Sc2Sb2Se4TeS, 2D form | PBE (remark: doubtful) | E_vac − E_VBM: 4.76 eV
MgHgZnTe3 (100) [Imm2], d_slab = 8.9 Å | PBEsol | E_vac − E_VBM: 5.25 eV
Ge3Si [P3m1], (11-20) surface, 5.9 Å film, hydrogen-capped | PBEsol | E_vac − E_VBM: 5.00 eV
B1 BaO (001), d_slab = 11.0 Å | PBEsol | E_vac − E_VBM: 3.12 eV; vs expt.: BaO (Fm-3m): ionisation energy 5 eV (photoemission threshold)
BeZnO2 [P3m1], (11-20) surface, 7.4 Å film | HSE06 | E_vac − E_VBM: 7.15 eV
hexagonal-diamond Ge [P63/mmc], (10-10) surface, 3.5 Å film, hydrogen-capped | PBE | E_vac − E_VBM: 4.79 eV
Sb4SeTe5 (010) [Cm], d_slab = 8.5 Å | PBE+D3(BJ) | E_vac − E_VBM: 4.62 eV
In3GaP4 (010) [Cm], d_slab = 8.1 Å | PBEsol | E_vac − E_VBM: 5.41 eV
ScSbSTe2, sheet | PBEsol (remark: doubtful) | E_vac − E_VBM: 4.14 eV
Si3GeSn2 (11-20) [P3m1], 8.2 Å thick hydrogen-passivated film | r2SCAN | E_vac − E_VBM: 4.64 eV
ZrTiPt2Se4Te4, 2D form | PBEsol (remark: doubtful) | E_vac − E_VBM: 4.70 eV
CuPt-ordered Ga2PAs (11-20), d_slab = 4.0 Å | HSE06@PBE | E_vac − E_VBM: 5.83 eV